DFT results

CoPtBr6 in C2/m, spins ferromagnetic
functional: rVV10
maximum spin magnetic moment on a single atom: 2.431 μB

LiNbCoAl in No. 131
functional: sX-LDA
maximum spin magnetic moment on a single atom: 2.250 μB

RbCoO6Br in P312, on the lattice of RbCoO6I
functional: TM
maximum spin magnetic moment on a single atom: 0.638 μB

tetragonal rutile VO2, -1.5% uniaxial strain along [110]
functional: HSE12
maximum spin magnetic moment on a single atom: 0.888 μB

BaRuO4 in No. 88, on the lattice of CaRuO4
functional: MS1
maximum spin magnetic moment on a single atom: 1.051 μB

C4H12Br4FeP in No. 216, +1% biaxial strain in the (001) plane
functional: r2SCAN+rVV10
maximum spin magnetic moment on a single atom: 3.861 μB

KYNi6O8 in No. 148
functional: PBE+U
maximum spin magnetic moment on a single atom: 1.750 μB

MgMn4S3Se2 in No. 160, on the lattice of MgCd4S3Se2
functional: HSE12
maximum spin magnetic moment on a single atom: 4.679 μB

Cs2MgCoAg2S4 in No. 21
functional: DFT-PBEsol
maximum spin magnetic moment on a single atom: 2.142 μB
median optical transition energy: 4.846 eV

Mg3MnO4 in No. 47, +1.6% biaxial strain in the (010) plane
functional: SCAN+rVV10
maximum spin magnetic moment on a single atom: 4.457 μB

FeBi2F8 in No. 12, +1.5% biaxial strain in the (001) plane, other dimensions held
functional: DFT-HSE06
maximum spin magnetic moment on a single atom: 3.606 μB
E(ε) − E(0): 3.299 meV per atom
average in-plane normal stress (+ tensile, − compressive): 2.293 GPa

MoVPt2S8 in No. 3
functional: DFT-HSE06
remark: doubtful
maximum spin magnetic moment on a single atom: 1.637 μB

SrMnSn in No. 129
functional: DFT-PBEsol
maximum spin magnetic moment on a single atom: 3.616 μB

PtMn in No. 123, +1% biaxial strain in the (100) plane
functional: AM05
maximum spin magnetic moment on a single atom: 3.451 μB
experimental value: unstrained PtMn (P4/mmm): ordered moment 4.3 μB (for Mn, atomically ordered)

Sr2CoN2O8 in No. 12
functional: DFT-HSE06
maximum spin magnetic moment on a single atom: 2.702 μB

NpBr3 in No. 176
functional: DFT-r2SCAN
maximum spin magnetic moment on a single atom: 3.842 μB

Pb2MnWO6 in No. 12, spins parallel
functional: DFT-r2SCAN
maximum spin magnetic moment on a single atom: 4.468 μB

ZnCoS2 in No. 115, on the lattice of ZnCoSe2
functional: DFT (LDA)
maximum spin magnetic moment on a single atom: 1.275 μB

KCoNiF6 in No. 74
functional: DFT-r2SCAN
maximum spin magnetic moment on a single atom: 3.190 μB

cubic PuAl3
functional: DFT (LDA)
remark: doubtful: the result may have an error that comes from the set-up or the analysis
maximum spin magnetic moment on a single atom: 4.741 μB

Sr4CrFeO6 in No. 12
functional: DFT-PBEsol
maximum spin magnetic moment on a single atom: 2.339 μB

MgVI4 in No. 10
functional: DFT-PBEsol
maximum spin magnetic moment on a single atom: 2.671 μB

MnZnF4 in No. 2
functional: DFT-HSE06
remark: not the ground state
maximum spin magnetic moment on a single atom: 4.453 μB
E − E(Pnc2 ordering): 1.148 meV per atom

Tl2MnSnTe4 in No. 121, -1% biaxial strain in the (001) plane
functional: BLYP
maximum spin magnetic moment on a single atom: 4.486 μB